| Crystal | Symmetry | Theory | Cell volume per atom [Å^3/atom] |
|---|---|---|---|
| Sc₂Ge₂S₅ | P3̄m1 | DFT (LDA) | 19.4 |